Calculated properties

compound & space group & system & functional & remark & result \\
\hline
bare Mo(110) surface & - & band of the symmetric stretch of H bonded to Mo and Si (mixed with the antisymmetric stretch of H bonded to Mo and Si; one mode per cell) at the reacting site after the step SiH3* → SiH2* + H* (earlier: SiH4 dissociates at its bond to H), in-plane cell area of 1.1 nm² & r2SCAN+rVV10 & not checked against measurements; the product may have lower forms & IR intensity per cell from the dynamic dipole normal to the surface 8.9 km/mol \\
gaseous PtHMe(cod)⁺ & - & doublet, cation of: (1,5-cyclooctadiene)hydrido(methyl)platinum & ωB97X-D3(BJ) & - & net Hirshfeld charge on the Pt atom 0.43 e; Hirshfeld partial charge on the terminal hydrogen bound to the central platinum -0.01 e; q_Hirshfeld(CH₃) 0.09 e; Hirshfeld charge on the 1,5-COD ligand 0.49 e; net Hirshfeld spin population at the Pt site 0.44; integrated spin density on the monoatomic H ligand of the central Pt (Hirshfeld partitioning) -0.01 \\
alpha-quartz silica & - & hafnium-fluorine pair (Hf_{Si}–F_{i}), spin-polarized, total moment 0 μB at charge state +1 and 1 μB at charge state 0, not the lowest-energy structure but a metastable one at charge state +1 & HSE06 hybrid DFT & the same atoms are lower as another defect & (+1/0) defect level above the top of the valence band 0.34 eV; (+1/0) defect level below the bottom of the conduction band 7.48 eV \\
4H-silicon carbide & P63mc & nitrogen-phosphorus pair (N_{C}–P_{Si}), 4H polytype, charge state 0, point group Cs & HSE06 at r2SCAN's lattice & - & average distance between the defect P atom and 3 neighboring C atoms 1.803 Å; average distance between the defect N atom and 3 neighboring Si atoms 1.780 Å \\
W on Hf's site near the interface of monoclinic HfO2(001) on amorphous SiO2 & - & 1.1 Å into monoclinic HfO2 from interface 2, site bonded to 7 O & HSE06 hybrid DFT & one site in one model; includes a wider rearrangement of the stack; this method missed its lab check & effective Hubbard correlation energy U of the defect at charge -1 0.28 eV; effective Hubbard correlation energy U of the defect at charge -2 0.34 eV \\
zirconium diboride & P6/mmm & Au solute, rich limits from the elemental reference phases or the onset of spontaneous vacancy formation, neglecting secondary compound phases & PBEsol on r2SCAN geometries & the same calculation in r2SCAN missed its lab check; may not be converged with the cell's size; this route is in doubt & equilibrium Ea for Zr-vacancy-assisted diffusion from the ground-state site, Zr-rich 13.45 eV; equilibrium activation energy Q for diffusion via Zr vacancies in the B-rich limit, measured from its lowest-energy site 6.80 eV \\
formation of Ir(C2H5)ClI(CO)3 from IrCl(CO)3 and CH3CH2I by gas-phase oxidative addition & - & - & PBE0-D3(BJ)//ωB97X-D3(BJ) & the same calculation in ωB97M-V missed its lab check on transition metals' reaction enthalpies & enthalpy of reaction at 298 K -48.6 kJ mol⁻¹ \\
the reaction Mo(N(CH3)2)4* → Mo(N(CH3)2)3* + N(CH3)2* on Si-terminated tetragonal MoSi2(112) precovered with 3.6 N(CH3)2 per nm² & - & 1.65 nm² cell & harmonic transition-state theory on r2SCAN+rVV10//rev-vdW-DF2 & the same calculation in rev-vdW-DF2 missed its lab check on clean surfaces' barriers; may be too fast, as any rise to the separated fragments isn't counted & decadic logarithm of the forward rate coefficient in s⁻¹ at 200 °C 0.0; decadic logarithm of the forward rate coefficient in s⁻¹ at 300 °C 2.0; decadic logarithm of the forward rate coefficient in s⁻¹ at 400 °C 3.4; decadic logarithm of the reactive sticking coefficient at 300 °C in the absence of blocking by the layer -9.9 \\
reaction SiI* + H* → HI* + Si* on Si-terminated TaSi2(10-12) precovered with 7.9 Si per nm² & - & in-plane cell area 1.53 nm² & harmonic transition-state theory on rev-vdW-DF2 & this method missed its lab check on clean surfaces' barriers; the surface itself rearranges & 200 °C forward rate constant per site at unit coverages, log10(k/s⁻¹) 3.4; 300 °C forward rate constant per site at unit coverages, log10(k/s⁻¹) 5.2; 400 °C forward rate constant per site at unit coverages, log10(k/s⁻¹) 6.5 \\
surface reaction Si2H6* → SiH3SiH2* + H* over IrSi(011), Si-terminated, axes b < a < c, with a preadsorbed Si density of 7.6 per nm² & - & in-plane cell area 1.57 nm² & RPBE//rev-vdW-DF2 & it binds differently on the clean surface & ΔΔE_TS (covered − clean, each vs. gas phase) -0.14 eV \\
InGaZnO4 in a low-density amorphous state at 5.53 g/cm³ & - & O atom (neighbours Ga at 1.86 Å (which has 4 O), Zn at 2.01 Å (3 O), Zn at 2.04 Å (4 O), In at 2.56 Å (6 O); 2.45 Å from the defect) at an O vacancy (charge +2; the missing O was bonded to 2 Ga and 2 Zn; nearest metals Zn at 2.1 Å, Ga at 2.3 Å, Ga at 2.4 Å, Zn at 2.4 Å and Ga at 2.9 Å) & r2SCAN with half a core hole & such values missed their lab check; a learned potential made the glass & E_onset(with defect) − E_onset(without defect) for the same atom's O K-edge absorption -0.77 eV; O K-edge NEXAFS centroid shift referenced to the same atom without the defect -0.26 eV \\
borosilicate glass with four B to 15 Si (modelled as Si30B8O72) & - & reaction Si-O + HCl → Si-Cl + H-O of one molecule with one Si-O bond, at one 1.62 Å bond picked as typical, with the attacked Si bonded to 4 O, and the leaving O to 2 Si at an angle of 151° to the bond & rev-vdW-DF2 on r2SCAN+rVV10 geometries & not checked against measurements; the glass is a bond-switching model & E(pre-reaction complex) − E(empty glass) − E(free molecule) -0.43 eV \\
unsupported (101) nanosheet comprising 6 cationic layers of t-ZrO2 (P42/nmc) & - & indexed on a 3.6 × 3.6 × 5.2 Å cell, with 2 H2O taken up on each face, doped with 1 Ti for Zr per 45 Å² cell, dopants in the middle layers & r2SCAN on r2SCAN+rVV10 geometries & not checked against measurements; sensitive to the arrangement of H & vacuum-level step change abs(ΔE_vac(doped) − ΔE_vac(undoped)) 0.02 eV \\
m-hafnium oxide & - & tin-copper pair (Sn_{Hf}–Cu_{i}), charge +2, spin 1/2, about C1 symmetry, nucleus: Sn with 7 O at 2.03 to 2.37 Å and 1 Cu at 2.53 Å, part of the defect, 2.53 Å from the atom with the most spin & r2SCAN on HSE06 geometries & - & Voronoi spin population of the atom -0.003 electrons \\
near-interfacial Ga_i defect in an a-Al2O3/a-InGaZn4O7 stack & - & on the amorphous InGaZn4O7 side of interface 1 at 1.0 Å, 5 O neighbours in the +3 state and 3 O + 1 Zn in the +1 state & HSE06 hybrid DFT & one site in one model; includes a wider rearrangement of the stack; the defect moves or rebonds away from this site; this method missed its lab check & effective Hubbard correlation energy U of the defect at charge +2 -1.73 eV \\
an extra V atom in amorphous Ni60Nb40 & - & relaxed from the largest voids, mean over sites & RPBE on r2SCAN geometries & not checked against measurements; a learned potential made the glass & solution energy relative to bulk V 0.61 eV; dissolution energy at the saddle point of the lowest-barrier hop, relative to bulk V 1.78 eV \\
aqueous conversion of [Sr(C10H12N2O8)(H2O)3]²⁻ (tricapped trigonal prismatic, singlet, ligand bound by 2 amine N and 4 carboxyl O) to [Sr(C10H12N2O8)(H2O)2]²⁻ (dodecahedral, singlet, ligand bound by 2 amine N and 4 carboxyl O) & - & balanced by liquid water; ligand, in any protonation state: ethylenediaminetetraacetate & LC-ωPBE-D3(BJ)/SMD//B3LYP-D4 with no outer waters & not checked against measurements & ΔG°(25 °C) -21.5 kJ mol⁻¹ \\
amorphous In-Zn oxide (In:Zn = 1:2) & - & In atom (with a share of the trapped electrons; neighbours O at 2.11, 2.16, 2.24 and 2.26 Å; nearest metal In at 2.98 Å; 3.97 Å from the defect) at interstitial H (charge -1; as a hydroxyl; nearest metals Zn at 2.7 Å, In at 2.7 Å, Zn at 2.8 Å, Zn at 3.1 Å and Zn at 3.1 Å) & LAK on r2SCAN geometries & such values missed their lab check, which had only other elements; a learned potential made the glass; it may ionize in a larger cell; metals trap two of the electrons, and in HSE06 such forms are almost never as stable as charge +1; includes a lasting rearrangement of the glass & indium-115 quadrupolar coupling C_Q 279 MHz; electric-field-gradient (EFG) asymmetry η 0.55 \\
AlN (0001) face with adsorbed fluorine (F/top-layer Al atomic ratio = 0.75) & - & Cl atom (bonded to Si) of intact adsorbed SiCl4, adsorbate coverage of 1.00 per nm² & r2SCAN ΔSCF on r2SCAN+rVV10 geometries & its lab check passed, but had no case like this; the slab has an unscreened polarization field; the slab's own field lowers the top's lines by roughly 0.55 eV against the substrate's; at best metastable, as a reacted form is lower; a bond of the surface opens & binding energy Eb of the chlorine 2p3/2 level with respect to the vacuum level of the surface without adsorbates (calibrated to one measured line) 206.97 eV \\
Al(CH3)Cl* → AlCl* + CH3* on Al/Ru-terminated RuAl(110) & - & - & rev-vdW-DF2 & this method puts whole depositions too far uphill & reaction energy relative to isolated adsorbed species, without coadsorbate interactions -0.10 eV \\
O DB with two Al back bonds near the amorphous Al2O3/monolayer MoS2 interface & - & within non-crystalline Al2O3, 1.3 Å from interface no. 1 & r2SCAN+rVV10 & one site in one model; a metastable level in HSE06; the defect moves or rebonds away from this site; the same calculation in HSE06 missed its lab check & energy separation from the monolayer MoS2 VBM up to the (0/-1) transition level 0.14 eV \\
HZO & Pc & strontium at the hafnium position, spin-polarized, total moment 2 μB at charge state +2 and 1 μB at charge state +1 & DD-r2SCAN & the same atoms are lower as another defect; the host also self-traps holes; from an extrapolated curve; such barriers missed their lab check, and real ones can be far lower & classical barrier for hole capture at charge state +1 (configuration-coordinate diagram) 0.02 eV; Marcus activation energy for hole capture by the defect in charge state +1 0.03 eV \\
a 4-atom Bi cluster on Si(111), with one CH3 on each top Si atom & - & lowest heaped or upright form & r2SCAN+rVV10 & - & closest Bi···Bi contact within the cluster 2.98 Å; min. distance to a surface hydrogen atom 3.38 Å; total Bader charge of the cluster 0.06 e; net spin magnetization of the cluster by Hirshfeld partitioning 0.0 μ_B; cluster/support interaction energy with the isolated cluster kept at its adsorbed geometry (positive for attraction) 0.45 eV \\
amorphous indium gallium oxide with an atomic In:Ga ratio of 1:2 & - & O atom (neighbours Ga at 1.86 Å (which has 4 O), In at 2.02 Å (4 O), In at 2.34 Å (5 O); 1.7 Å from the defect) at an O vacancy (charge +2; the missing O was bonded to 2 In and 1 Ga; nearest metals In at 1.6 Å, Ga at 2.6 Å, In at 2.6 Å, Ga at 3.1 Å and Ga at 3.6 Å), convolved with a 1 eV broadening function, energies calibrated on the observed peak of ZnO & r2SCAN with half a core hole & not checked against measurements; a learned potential made the glass; includes a lasting rearrangement of the glass & oxygen K-edge photoabsorption cross section at peak 1 of 3 1.11 Mb; σ_peak (O K-edge, 2nd of 3 peaks) 0.92 Mb; O K-edge XANES peak cross-section (peak 3 of 3) 0.76 Mb \\
β-Si3N4(10-10) with 4.5 NH2 and 4.5 NH per nm², in which Cl has replaced 1.5 NH2 per nm² & - & reaction NH2(surface) + 1/2 Cl2(g) → Cl(surface) + 1/2 N2(g) + H2(g), surface area of 1.32 nm² per cell & r2SCAN+rVV10 & not checked against measurements & average ΔE of reaction over the coverage range from zero to the present coverage -0.27 eV \\
3C-SiC (F-43m) with Mg on 3.12% of the C sites (1.5×10²¹ cm⁻³) & - & periodic array of neutral dopants, at the undoped r2SCAN lattice, site symmetry 3m, no spin-orbit coupling & LAK on r2SCAN geometries & not checked against measurements; another form is close in energy, and other methods may prefer it; one dopant per cell can't show mixed charge states & number of free charge carriers in the host bands per impurity atom 0.00 \\
amorphous indium gallium zinc oxide with an atomic ratio of In:Ga:Zn = 2:1:3 & - & O atom (bonded to 1 Ga and 3 Zn; 3.59 Å from the defect) at an O vacancy (charge +2; the missing O was bonded to 3 In and 1 Zn; nearest metals In at 2.1 Å, In at 2.4 Å, In at 2.7 Å, Zn at 2.8 Å and Zn at 3.4 Å) & LAK on r2SCAN geometries & such values missed their lab check; a learned potential made the glass; includes a lasting rearrangement of the glass & C_Q(¹⁷O) -2.57 MHz \\
BH3 on Rh(211) with 1.7 hfac nm⁻² preadsorbed & - & 1.78 nm² cell, hfac: hexafluoroacetylacetonate & rev-vdW-DF2 & this method missed its lab check on clean surfaces; the layer has a lower arrangement that the search missed; the search may have missed a lower arrangement of the layer; the clean surface's cell may differ in width & shift in adsorption energy vs. the clean surface (positive if weaker) 0.04 eV \\
Al–N bond cleavage in AlCl2(H2O)-NH2 (a cluster model of AlN) by HCl in aqueous solution & - & with 3 extra waters treated explicitly, 1 mol L⁻¹ preassembled etchant, metal first coordinates the incoming group & ωB97M-V/SMD//B3LYP-D4 & this method missed its lab check; includes the metal's uptake of water; the metal may hold too few waters & relative electronic energy of the pre-reactive complex (separated reactants set to zero) -110.6 kJ mol⁻¹; ΔE‡_el (separated reactants → TS1, Al-Cl bond formation) -71.1 kJ mol⁻¹; ΔE_elec (separated reactants → INT, bond intact, new metal-bound group other than H2O) -87.9 kJ mol⁻¹; ΔE(TS2, Al–N cleavage + H transfer) vs. separated reactants -19.8 kJ mol⁻¹; Eel(product complex) − Eel(separated reactants) -77.4 kJ mol⁻¹ \\
gas-phase reaction Hf(CH3O)3Cp + SiH(OSiH3)3 → HfH(CH3O)3 + Si(OSiH3)3(cyclo[CHCHCHCHCH]) & - & second reactant: a molecular model of a hydride; surface modeled: silica & PW6B95-D3(BJ)//ωB97X-D3(BJ) & not checked against measurements & enthalpy of reaction at 298 K 140.1 kJ mol⁻¹ \\
amorphous indium gallium oxide with an atomic In:Ga ratio of 1:1 & - & O atom (bonded to 1 In and 2 Ga; 3.44 Å from the defect) at an O vacancy holding two H (charge +2; as one H on metal and a hydroxyl; the missing O was bonded to 2 In and 1 Ga; nearest metals Ga at 1.8 Å, In at 2.3 Å, In at 2.9 Å, In at 3.7 Å and Ga at 3.7 Å) & r2SCAN meta-GGA & such values missed their lab check; a learned potential made the glass & C_Q(¹⁷O) 4.92 MHz; electric-field-gradient (EFG) asymmetry η 0.39 \\
InAl3P4 & P-43m & tungsten at the indium position, atomically ordered alloy & r2SCAN with HSE06 band edges & - & ZPL position for hole capture by a center of charge 0 1.63 eV; reorganization energy for hole capture by the q = 0 defect 0.10 eV; emission bandwidth at 300 K for hole capture by a center of charge 0 0.17 eV \\